r²SCAN+rVV10 gives the reaction Ge-Se + H2 → Ge-H + H-Se of one molecule with one Ge-Se bond in amorphous phase of GeSe2 (site selected as typical, Ge–Se distance 2.38 Å, first shell of 4 Se for the attacked Ge and 2 Ge for the leaving Se, Ge–Se–Ge = 80°) (remark: a learned potential made the glass; other bonds change too) a zero-point correction to E_TS, with the free gas and the empty glass as reference of 0.10 eV.